Calculated properties

Task: estimate the r²SCAN with half a core hole result for a random O atom in amorphous InGaZnO4 (cooled at 3 K/ps) (defect-free) (remark: such values missed their lab check; a learned potential made the glass).
Answer: onset of the O K-edge absorption (where the cross-section reaches 0.25 Mb, with 1 eV broadening, calibrated to ZnO's measured peak, mean over the 3 sites where it's bonded to 2 In, 1 Ga and 1 Zn) 531.91 eV, onset of the O K-edge absorption (where the cross-section reaches 0.25 Mb, with 1 eV broadening, calibrated to ZnO's measured peak, mean over the 3 sites where it's bonded to 3 In and 1 Ga) 531.95 eV, onset of the O K-edge absorption (where the cross-section reaches 0.25 Mb, with 1 eV broadening, calibrated to ZnO's measured peak, mean over the 3 sites where it's bonded to 1 In, 1 Ga and 1 Zn) 531.85 eV, centroid of the O K-edge absorption (over 528 to 548 eV, with 1 eV broadening, calibrated to ZnO's measured peak, mean over 32 sites) 538.83 eV, centroid of the O K-edge absorption (over 528 to 548 eV, with 1 eV broadening, calibrated to ZnO's measured peak, lowest of 32 sites) 537.80 eV and centroid of the O K-edge absorption (over 528 to 548 eV, with 1 eV broadening, calibrated to ZnO's measured peak, highest of 32 sites) 539.46 eV

Q: What does LAK with a full core hole on r²SCAN geometries give for an O atom (of a hydroxyl; neighbours In at 2.11 Å (which has 6 O), In at 2.13 Å (6 O); H at 0.973 Å; 0.97 Å from the defect) at interstitial H (charge +1; as a hydroxyl; nearest metals In at 2.6 Å, In at 2.6 Å, Ga at 2.7 Å, In at 3.1 Å and Zn at 3.2 Å) in In-Ga-Zn oxide (amorphous, 10:1:1 metal atomic ratio) (1 eV broadening, energy scale calibrated to ZnO's measured peak) (remark: such values missed their lab check; a learned potential made the glass)?
A: The onset of the O K-edge absorption (where the cross-section reaches 0.25 Mb) is 533.65 eV, the centroid of the O K-edge absorption (over 528 to 548 eV) is 539.08 eV, the peak energy of the O K-edge absorption (1st of 2 peaks) is 535.7 eV and the peak energy of the O K-edge absorption (2nd of 2 peaks) is 544.0 eV.

Task: estimate the LAK with a full core hole on r²SCAN geometries result for an O atom (neighbours Ga at 1.86 Å (which has 5 O), Zn at 1.98 Å (4 O), Zn at 2.16 Å (5 O), In at 2.21 Å (5 O)) in amorphous In-Ga-Zn oxide (In:Ga:Zn = 3:1:2) (defect-free, quenched sample 2, 1 eV broadening, energy scale calibrated to ZnO's measured peak) (remark: such values missed their lab check; a learned potential made the glass).
Answer: onset of the O K-edge absorption (where the cross-section reaches 0.25 Mb) 532.05 eV, centroid of the O K-edge absorption (over 528 to 548 eV) 538.57 eV, peak energy of the O K-edge absorption (1st of 3 peaks) 534.7 eV, peak energy of the O K-edge absorption (2nd of 3 peaks) 537.6 eV and peak energy of the O K-edge absorption (3rd of 3 peaks) 540.3 eV